Simulation summary

Crystal, Symmetry, Case, Functional, Remark, Result
C, Fd-3m, "Co on C's site, charge +1, no free-carrier scattering", HSE06 (partly with r2SCAN force constants) + T-matrix and Boltzmann transport, "the same calculation in r2SCAN missed its lab check on dopants that give free carriers; from a small supercell, whose images affect the defect strongly", defect density threshold for 10% suppression of κph at T = 300 K 1.6e+18 cm^-3; defect density threshold for 50% suppression of κph at T = 300 K 2.5e+19 cm^-3
NbNiGe, Pnma, "r2SCAN structure, axes b < a < c", LAK, -, "specific Sharvin conductance, (001) plane 0.357 ×10¹⁵ S/m²; specific Sharvin conductance, (100) plane 0.487 ×10¹⁵ S/m²; specific Sharvin conductance, (010) plane 0.297 ×10¹⁵ S/m²; specific Sharvin conductance, (110) plane 0.339 ×10¹⁵ S/m²; specific Sharvin conductance, (101) plane 0.441 ×10¹⁵ S/m²; specific Sharvin conductance, (011) plane 0.326 ×10¹⁵ S/m²"